Calculations on Ca2CrF6 (space group P42/mnm) with HSE06 hybrid DFT yield a calculated band gap of 3.6 eV. Calculations on La₂GaSbO₇ (space group No. 74) with HSE06 hybrid DFT yield a calculated band gap of 3.9 eV. Calculations on α-CrPO₄ with HSE06 hybrid DFT yield a calculated band gap of 4.5 eV. Calculations on KNa₂Ag₃P₂ (space group No. 166) with r2SCAN meta-GGA yield a calculated band gap of 0.9 eV.